Al3GaRu2 (No. 5) was studied in PET-OMat-S+D3(BJ) (machine-learned potential), where its volume per atom equals 13.7 Å³ per atom.
A substitutional platinum impurity at the aluminum site in Heusler AlFe2Mn (No. 225) (12.5% Pt) was studied in PBEsol (remark: not the ground state), where its mean density of states in a window of roughly ±0.4 eV centred on E_F equals 1.092 states/eV per atom, its near-E_F spin polarization equals 58.56 %, its net magnetic moment of the simulation cell (spin only) equals 18.52 μB and its maximum site-projected spin moment equals 2.198 μB.
The (11-20) surface of Ta2WN3 (P-6m2) (8.7 Å film) was studied in r2SCAN, where its E_vac − E_F equals 4.69 eV.
Within PBEsol, CuRbTe3 (No. 15) is found to have a calculated VBM–CBM gap of 0.00 eV.
Within SevenNet-0 (machine-learned potential), a neutral Sn vacancy (site 3 of 3) in Sn5HgSe6 (C2/m) (36-atom cell, from the pure elements) is found to have a formation enthalpy of 0.34 eV.
Within r2SCAN+SOC, the (010) surface of TaPt5 (Cmmm) (11.8 Å film) (remark: doubtful: it includes the strain energy of another functional's geometry) is found to have a specific surface energy of 1.72 J/m².
A (0001) film of Ca4Pt2Pd (about 8 Å thick (on the ordered crystal's own axes)) was studied in LDA, where its calculated VBM–CBM gap equals 0.00 eV.
Within PBEsol+DMFT, Ga substituting for Pt (site 2 of 3) in Sr2Pt4NiGe3 (P-4m2) (25% Ga) is found to have a largest persistent d-electron local moment in the paramagnet of 0.529 μB and a largest instantaneous d-electron local moment of 1.040 μB.
A (11-20)-oriented film of Al2CaPt (about 9 Å thick (on the ordered crystal's own axes), with In for the outermost Al) was studied in HSE06, where its E_vac − E_F equals 3.84 eV.
Cd2S2SeZn (No. 156) was studied in WC, where its calculated largest eigenvalue gap in the neighborhood of the Fermi level equals 0.508 eV and its calculated electronic gap between occupied and empty levels equals 0.508 eV.
Within HSE06, As3GeIr4La2 (No. 115) is found to have a mean density of states in a window of roughly ±0.4 eV centred on E_F of 0.355 states/eV per atom.
P substituting for As (site 2 of 3) in Ga3AlAs3Sb (R3m) (1 in 12) was studied in PET-OMAD-S (machine-learned potential), where its ΔE_sub equals -0.08 eV.